Q: What does r²SCAN give for a (010) film of PtTiSi2 (~9 Å thick, indexed on the ordered crystal's axes, outermost Si replaced by Al)?
A: The E_vac − EF is 4.60 eV.

Q: What does GGA-PBEsol give for Co4AlSiO8 [F-43m]?
A: The magnetic moment is 0.93 μ_B/atom.

Task: estimate the GGA-PBEsol result for the (110) facet of beta-gallium nitride (d_slab = 9.5 Å).
Answer: avg. NN distance rNN 1.905 angstrom, slab thickness between the outermost nuclei 8.030 angstrom and smallest interatomic separation 1.844 angstrom

Task: estimate the PBE+D3(BJ) result for As substituting for S in Bi2Sb2STe5 [Pm] (1 in 4).
Answer: calculated max. energy gap near EF 0.284 eV and calculated gap between the highest occupied and lowest unoccupied levels 0.000 eV

Task: estimate the GGA-PBEsol result for Ga4C3 [R-3m].
Answer: lowest ω_opt(Γ) (< 0 if imaginary) 96.00 cm-1

Q: What does GGA-PBE give for the (100) facet of monoclinic AlGaO3 [C2/m] (d_slab = 5.8 Å)?
A: The EA is 3.73 eV.

Task: estimate the DFT-LDA result for Al substituting for Ge (site 4 of 5) in SiGe7 [Amm2] (1 in 28) (remark: doubtful: it includes the strain energy of another functional's geometry).
Answer: substitutional energy 0.20 eV

Q: What does r²SCAN give for ZrAl2O5 [Cmcm]?
A: The ΔEf is -3.37 eV atom⁻¹.